| compound | space group | case | method | remark | result |
|---|---|---|---|---|---|
| intermetallic ScZr<sub>5</sub>Ni<sub>3</sub> | Fmmm | - | r²SCAN | - | volume 18.3 Å3/atom |
| BaSrGaNbO6 | F-43m | - | a fit to the RPA's screening (on r2SCAN's bands) | - | reciprocal screening length 1.46 Å⁻¹ |
| IrSiSe | P21/c | (100) surface | r²SCAN | - | ionization potential (IP) 5.57 eV |
| YGaAl | P63/mmc | - | GGA-PBEsol | - | ΔH<sub>f</sub> -0.63 eV atom⁻¹ |
| Li<sub>8</sub>Al<sub>16</sub>Nb<sub>5</sub>V<sub>3</sub>N<sub>32</sub>(10-1) surface | P1 | - | r²SCAN | - | surface energy per unit area 1.77 J/m^2 |
| Cu3Ge | P63/mmc | - | r²SCAN | - | ΔH<sub>f</sub> 0.01 eV atom⁻¹ |
| potassium thulium sulfide (KTmS<sub>2</sub>) | R-3m | - | r2SCAN+rVV10 | 4f moments left out | net spin moment 0.00 Bohr magnetons per atom |
| KNaTaWO<sub>6</sub> | R-3m | - | phonons alone in r2SCAN, at 300 K | - | r2SCAN electron mean free path at 300 K 11.8 nm |
| chromium oxide (Cr<sub>2</sub>O<sub>3</sub>) | R-3c | double counting: following, kelvin: 600 | r2SCAN+DMFT at 600 K | - | proportion of states on the magnetic ions at the poorer edge of the DMFT band gap, defined as 0 if the gap is absent or set by a broad band 80 % |
| mercury uranium oxide (Hg<sub>3</sub>UO<sub>6</sub>) | R-3 | (01-12) slab | r²SCAN | - | surface energy per unit area 0.30 J/m^2 |
| cadmium antimonide (CdSb<sub>2</sub>) | Pna2<sub>1</sub> | - | r²SCAN | - | net spin moment 0.00 Bohr magnetons per atom |
| nickel chromium titanium oxide (Ni<sub>2</sub>Cr<sub>2</sub>Ti<sub>2</sub>O<sub>9</sub>) | P-3c1 | temperature: 300 | r2SCAN+U | without scattering by spins | largest principal value of the r2SCAN+U BTE lattice thermal conductivity tensor at 300 K 11.00 W/m-K; average κ<sub>L</sub> at 300 K without isotope scattering (r2SCAN+U, phonon BTE) 10.80 W/m-K; κ<sub>ph</sub>,a (300 K, r2SCAN+U BTE) 11.00 W/m-K; lattice thermal conductivity along the b axis at 300 K (BTE, r2SCAN+U) 11.00 W/m-K; r²SCAN+U Boltzmann transport lattice thermal conductivity κ<sub>lat</sub> along [001] at 300 K 10.02 W/m-K |
| zirconium nitride (Zr<sub>5</sub>N<sub>6</sub>) | C2/m | - | r²SCAN | - | energy width ΔE of the transparent range above the lowest plasmon resonance 0.33 eV; spectral bandwidth of optical hyperbolicity 0.00 eV; CIELAB chroma C*<sub>ab</sub> 23; perceptual lightness L* 46; red–green coordinate a* 2; b* -23 |
| Cs<sub>2</sub>Si<sub>2</sub>Te<sub>2</sub>Se<sub>3</sub> | P2<sub>1</sub>3 | - | HSE | - | calculated smallest valence-to-conduction band separation at the same k-point 2.69 eV |
| PtSi<sub>2</sub>P<sub>2</sub> | C2/c | - | r²SCAN | - | D<sub>calc</sub> 6.08 g/cm^3; formation energy with respect to competing phases 155 meV per atom; cohesive energy 4.73 eV atom⁻¹; DOS at the Fermi level 0.02 per eV per atom |
| niobium vanadium oxide (Nb<sub>2</sub>V<sub>4</sub>O<sub>9</sub>) | P-3c1 | - | r2SCANh | - | volume 10.9 Å3/atom |
| chromium molybdenum oxide (CrMoO<sub>3</sub>) | R3c | - | r2SCAN+U | - | maximum local moment m<sub>max</sub> 2.36 μ_B; saturation magnetisation μ_0M_s 0.00 T; lowest energy among non-FM spin configurations, referenced to FM -87 meV per magnetic atom |
| Th3Sb4 | I-43d | temperature: 600, bands: hse06, carriers: electrons, doping: 19 | phonons at Γ and the response to a field (r2SCAN) | - | DC dielectric constant specified in the AMSET settings 36.5; ħω_po 19 meV |
| Ti4GeN2 | Cmcm | - | r²SCAN | - | ΔH<sub>f</sub> -1.41 eV atom⁻¹ |
| AgPbBi3Te3 | Pm-3m | - | HSE06, intrinsic part, bands filled at 300 K | - | intrinsic spin Hall conductivity calculated with HSE06 663 ħ/e S/cm; collinear spin Hall conductivity from HSE06 with spins parallel to the spin current 0 ħ/e S/cm |
| Hf<sub>5</sub>Ge<sub>3</sub>C | P6<sub>3</sub>/mcm | - | r²SCAN | - | K<sub>0</sub> 154 GPa |
| As<sub>2</sub>O<sub>2</sub>S | Pc | - | r2SCAN+rVV10 | - | D<sub>calc</sub> 3.34 g/cm^3; formation energy with respect to competing phases 30 meV per atom; cohesive energy 3.87 eV atom⁻¹ |
| CdZnGe<sub>2</sub>P<sub>4</sub>(100) surface | I-4 | - | r²SCAN | - | surface energy per unit area 0.81 J/m^2 |
| TlGaGeSiO<sub>6</sub>(100) surface | I4<sub>1</sub>/a | - | r²SCAN | - | surface energy per unit area 0.86 J/m^2 |